Ta(CH3OH)(NH) adsorbed on the N termination of epsilon-TaN(10-11) | rev-vdW-DF2 | q_ads (Bader): -0.12 e | change in work function due to adsorption of one adsorbate per 1.12 nm²: -0.97 eV | maximum harmonic vibrational wavenumber of the adsorbate: 3333 cm-1
amorphous In-Ga-Zn oxide (In:Ga:Zn = 3:2:1), O atom (bonded to 1 In, 1 Ga and 1 Zn at 1.86 to 2.13 Å), defect-free, quenched sample 1 | HSE06 on r2SCAN geometries (remark: such values missed their lab check; a learned potential made the glass) | nuclear quadrupole coupling constant C_Q of ¹⁷O: 5.24 MHz
gas-phase reaction TaCl3(OiPr)2 → TaCl2(OiPr)2 + Cl | PBE0-D3(BJ) | bond strength as the dissociation enthalpy at T = 298 K: 405.7 kJ/mol | reaction entropy at 298 K and 1 bar: 150 J/(mol K)
wurtzite GaN (P63mc), Er on Ga's site, neutral, 1e20 defects/cm³ | r2SCAN + T-matrix and Boltzmann transport (remark: this method missed its lab check) | average phonon-defect scattering rate at 1 THz due to force-constant changes only: 0.14 ns⁻¹ | average phonon-defect scattering rate at 1.5 THz due to force-constant changes only: 0.79 ns⁻¹ | average phonon-defect scattering rate at 2 THz due to force-constant changes only: 2.9 ns⁻¹ | average phonon-defect scattering rate at 3 THz due to force-constant changes only: 31 ns⁻¹ | average phonon-defect scattering rate at 4 THz due to force-constant changes only: 79 ns⁻¹ | average phonon-defect scattering rate at 6 THz due to force-constant changes only: 19 ns⁻¹
wurtzite ZnO, substitutional In impurity at the Zn site, charge state +1, free-carrier scattering neglected, defect concentration 1 × 10²⁰ cm⁻³ | PBEsol (partly with r2SCAN force constants) + T-matrix and Boltzmann transport (remark: the same calculation in r2SCAN missed its lab check on dopants that give free carriers; the defect's scattering is probably a little low; the longest shear waves are probably too slow) | average phonon-defect scattering rate at 0.5 THz: 0.020 ns⁻¹ | average phonon-defect scattering rate at 1 THz: 0.36 ns⁻¹
tetragonal SnO2 (P42/mnm) with 2.08% of the O atoms replaced by Se (1.1×10²¹ cm⁻³), periodic array of neutral dopants, at the undoped r2SCAN lattice, site symmetry m, no spin-orbit coupling | HSE06 on r2SCAN geometries (remark: not checked against measurements; another form is close in energy, and other methods may prefer it) | computed mean energy of the second-lowest Se p level in the gap (above the valence band edge): 0.970 eV | computed bottom of the second-lowest Se p level in the gap (above the valence band edge): 0.940 eV | computed top of the second-lowest Se p level in the gap (above the valence band edge): 0.990 eV | filling of the second-lowest Se p level in the gap: 100 % | share on Se of the second-lowest Se p level in the gap: 49 %
bare Ru(0001), Si atom (bonded to O and 3 C) of intact adsorbed SiMe3(OEt), coverage 0.99 per nm² | RPBE ΔSCF on r2SCAN+rVV10 geometries (remark: not checked against measurements; at best metastable, as a reacted form is lower; the hole is probably overscreened in this small cell) | core-level Si 2p3/2 binding-energy shift (relative to Si bonded to O and 3 C in gaseous SiMe3(OEt), after adding the adsorbate-free surface's work function): 0.00 eV
sinoite (Si2N2O), substitutional C impurity at the N site adjacent to a N monovacancy, charge -1, spin 1/2, about C1 symmetry, nucleus: Si with 1 O at 1.66 Å, 1 N at 1.75 Å and 1 C at 1.76 Å, 2.99 Å from the atom with the most spin | DD-PBE0 on HSE06 geometries (remark: the isotropic part lacks core polarization) | ²⁹Si isotropic hyperfine coupling constant: -261 MHz | ²⁹Si anisotropic hyperfine parameter b (with A∥ = a + 2b): -17.3 MHz
gas-phase dissociative electron attachment e⁻ + InHEt2 → InEt2 + H⁻ | ωB97M-V//ωB97X-D3(BJ) (remark: not checked against measurements) | thermochemical threshold at 0 K: 2.26 eV
low-density amorphous InGaZnO4 (4.75 g/cm³), H atom (neighbours Zn at 1.80 Å (which has 3 O), In at 1.95 Å (5 O), Zn at 2.07 Å (3 O); nearest O at 2.66 and 2.77 Å; H at 2.17 Å) at an O vacancy holding two H (charge +1; as two H on metals; the missing O was bonded to 1 In and 3 Zn; nearest metals Zn at 1.8 Å, In at 2.0 Å, Zn at 2.1 Å, Zn at 3.0 Å and Zn at 3.1 Å) | LAK on r2SCAN geometries (remark: a learned potential made the glass; the structure isn't a minimum in HSE06; this form is never the stable one in HSE06) | s-channel spin population in the atom's projector augmented-wave sphere: 0.046 electrons
Ir(111) with one fcc-bound O atom per four top-layer Ir atoms (2×2 periodicity), surface Ir atom (bonded to 9 Ir, and to Si of the adsorbate; 1.2 Å below the adsorbate-free surface's top heavy atom) beside reacted SiHCl3 (split into Cl2Si (on Ir and O), H (on O) and Cl (on Ir)), surface coverage 0.98 nm⁻² | r2SCAN+rVV10 (remark: other products may be lower) | minimum Ir–Ir bond length: 2.65 angstrom | upper end of the Ir–Ir bond-length range: 2.78 angstrom | interatomic distance of the Ir-Si bond (substrate to adsorbate): 2.29 angstrom
a-In–Ga–Zn–O with cation ratio In:Ga:Zn = 5:1:6, O atom (bonded to 1 In and 2 Zn; 2.78 Å from the defect) at an O vacancy holding one H (charge -1; as H on metal; the missing O was bonded to 2 In and 2 Zn; nearest metals Zn at 1.9 Å, In at 2.1 Å, In at 2.1 Å, Zn at 2.5 Å and In at 3.2 Å) | r2SCAN meta-GGA (remark: such values missed their lab check; a learned potential made the glass; it may ionize in a larger cell; metals trap two of the electrons, and in HSE06 such forms are almost never as stable as charge +1) | nuclear quadrupole coupling constant C_Q of ¹⁷O: 3.51 MHz | asymmetry parameter η of the electric field gradient tensor: 0.67